Simulation summary

Q: What does HSE06 give for La substituting for Mo in A15 Mo3Sn [Pm-3n] (4.17% La)?
A: The density of states within about 0.4 eV of the Fermi energy is 0.454 states/eV per atom.

Q: What does PBEsol give for Hf4Zr2GaBi2 [Amm2, no. 38]?
A: The density of states within about 0.4 eV of the Fermi energy is 0.419 states/eV per atom, the G_H is 56.75 GPa, the Young's modulus (Voigt–Reuss–Hill average) is 146.5 GPa, the Hf6GaBi2–Zr6GaBi2 mixing energy (P-62m endmembers as reference) is -28.04 meV/atom, the Poisson's ratio ν_H in the Hill approximation is 0.290 and the longitudinal wave velocity of the polycrystalline aggregate is 4.033 km/s.

Task: estimate the PBEsol result for U_Co⁰ in UCoGa5 [P4/mmm, no. 123] (28-site supercell) (remark: doubtful).
Answer: density of states within about 0.4 eV of the Fermi energy 1.071 states/eV per atom, spin polarisation of the electronic states near the Fermi level 10.17 %, M_tot per cell 2.295 Bohr magnetons and maximum local spin moment 1.557 Bohr magnetons

Q: What does LDA give for Ru_Zr in rock-salt zirconium nitride (with 12.5% ruthenium)?
A: The density of states within about 0.4 eV of the Fermi energy is 0.380 states/eV per atom.

Task: estimate the HSE06 result for W substituting for Mo in Ti4MoC4N [R-3m] (1 in 4).
Answer: density of states within about 0.4 eV of the Fermi energy 0.251 states/eV per atom

Q: What does BEEF-vdW give for C_i⁰ in Ti2In [P6_3/mmc, no. 194] (36-site supercell)?
A: The density of states within about 0.4 eV of the Fermi energy is 1.221 states/eV per atom.

Q: What does PBEsol give for Al-site Bi in AlTa3C2 MAX phase (site fraction 1/8)?
A: The density of states within about 0.4 eV of the Fermi energy is 0.267 states/eV per atom.

Q: What does LDA give for Sb_Ge in MgYGe [I4/mmm, no. 139] (1 out of 10)?
A: The density of states within about 0.4 eV of the Fermi energy is 0.347 states/eV per atom.

Task: estimate the PBEsol result for CaRu2BSnSi [P4mm, no. 99].
Answer: density of states within about 0.4 eV of the Fermi energy 0.309 states/eV per atom and CaRu2BSi2–CaRu2BSn2 mixing energy (P4/mmm endmembers as reference) -33.66 meV/atom

Q: What does SG4 give for V_Sc⁰ (next to 2 Sc, 2 Si and 10 Zn) in Sc2Zn3Si [Fmmm, no. 69] (36-site supercell)?
A: The density of states within about 0.4 eV of the Fermi energy is 0.533 states/eV per atom.

Task: estimate the TASK result for Zr5Te4 [I4/m, no. 87].
Answer: density of states within about 0.4 eV of the Fermi energy 0.583 states/eV per atom

Q: What does r2SCAN give for PtAu3 [Pmm2, no. 25]?
A: The density of states within about 0.4 eV of the Fermi energy is 0.407 states/eV per atom.

Task: estimate the LDA result for Ca_Mg in MgFeBi2O6 [R3, no. 146] (1 out of 4).
Answer: density of states within about 0.4 eV of the Fermi energy 0.291 states/eV per atom, spin polarisation of the electronic states near the Fermi level -41.22 %, M_tot per cell 13.5 Bohr magnetons and maximum local spin moment 2.961 Bohr magnetons

Q: What does PBEsol give for Fe_Cu (next to 1 Au, 1 Cu and 6 Sn) in AuCuSn2 [R-3, no. 148] (1 out of 6)?
A: The density of states within about 0.4 eV of the Fermi energy is 0.430 states/eV per atom, the spin polarisation of the electronic states near the Fermi level is -18.07 %, the M_tot per cell is 1.361 Bohr magnetons and the maximum local spin moment is 1.520 Bohr magnetons.

Q: What does r2SCAN give for Ni5Ge3 [P63/mcm]?
A: The density of states within about 0.4 eV of the Fermi energy is 0.393 states/eV per atom.

Task: estimate the r2SCAN result for a neutral Y vacancy in YB2C2 [P4/mbm] (40-atom cell).
Answer: density of states within about 0.4 eV of the Fermi energy 0.118 states/eV per atom

Q: What does vdW-DF3-opt2 give for Hf2Zr3NbN6 [P4mm, no. 99]?
A: The density of states within about 0.4 eV of the Fermi energy is 0.345 states/eV per atom.

Task: estimate the optB88-vdW result for V_Sn⁰ (next to 1 Ag, 2 Au and 3 Ni) in Ni2AuAgSn4 [C2/m, no. 12] (32-site supercell).
Answer: density of states within about 0.4 eV of the Fermi energy 0.517 states/eV per atom

Q: What does HSE06 give for beta-dichromium nitride [P-31m, no. 162]?
A: The density of states within about 0.4 eV of the Fermi energy is 0.618 states/eV per atom.

Q: What does HSE06 give for Sn_Sc⁰ (12-fold site) in Sc6Sn2Ge [P31m, no. 157] (27-site supercell)?
A: The density of states within about 0.4 eV of the Fermi energy is 0.707 states/eV per atom.

Task: estimate the HISS result for Rh_In⁰ in RhPd2In4 [I4/mmm, no. 139] (28-site supercell).
Answer: density of states within about 0.4 eV of the Fermi energy 0.328 states/eV per atom

Task: estimate the rVV10 result for Ag_Pd (site 1 of 5) in Pd12CuIn3 [P4/mmm, no. 123] (1 out of 24).
Answer: density of states within about 0.4 eV of the Fermi energy 0.805 states/eV per atom

Task: estimate the HSE06 result for NiAs-type zirconium monotelluride [P6_3/mmc, no. 194].
Answer: density of states within about 0.4 eV of the Fermi energy 0.316 states/eV per atom

Task: estimate the OFR2 result for a neutral He interstitial in Ag6NiF8 [R-3] (30-atom cell).
Answer: density of states within about 0.4 eV of the Fermi energy 0.333 states/eV per atom, spin polarisation of the electronic states near the Fermi level -36.19 %, M_tot per cell 4.014 Bohr magnetons and maximum local spin moment 1.661 Bohr magnetons

Q: What does PBEsol give for Mn3CrAl4B4 [Cm]?
A: The density of states within about 0.4 eV of the Fermi energy is 0.536 states/eV per atom and the MnAlB–CrAlB mixing energy (Cmmm endmembers as reference) is 2.730 meV/atom.

Q: What does PBEsol give for Ga substituting for Fe in Co2FeSi [Fm-3m] (1 in 8)?
A: The density of states within about 0.4 eV of the Fermi energy is 1.035 states/eV per atom, the spin polarisation of the electronic states near the Fermi level is -64.46 %, the M_tot per cell is 38.75 Bohr magnetons and the maximum local spin moment is 2.757 Bohr magnetons.

Task: estimate the r2SCAN+D3(BJ) result for Nb5Se2 [I4/mmm, no. 139].
Answer: density of states within about 0.4 eV of the Fermi energy 0.680 states/eV per atom

Q: What does PBEsol give for lonsdaleite germanium?
A: The density of states within about 0.4 eV of the Fermi energy is 0.070 states/eV per atom.

Task: estimate the MS0 result for O_i⁰ in La2Y2Sn2O [I4/mmm, no. 139] (35-site supercell).
Answer: density of states within about 0.4 eV of the Fermi energy 0.652 states/eV per atom

Q: What does r2SCAN+D3(BJ)-ATM give for Pd_W⁰ in WPd6Zn [P4/mmm, no. 123] (32-site supercell)?
A: The density of states within about 0.4 eV of the Fermi energy is 0.619 states/eV per atom.

Q: What does HSE06 give for Zr_Ca (4-fold site) in Ca5Pd2 [P-1, no. 2] (1 out of 20)?
A: The density of states within about 0.4 eV of the Fermi energy is 0.572 states/eV per atom.

Q: What does WC give for Ir2MgAl [P4/mmm]?
A: The density of states within about 0.4 eV of the Fermi energy is 0.401 states/eV per atom.